Crystal  Symmetry  Method  Mean atomic volume [Å³/atom]
MgTaB4  P6/mmm  r²SCAN  9.4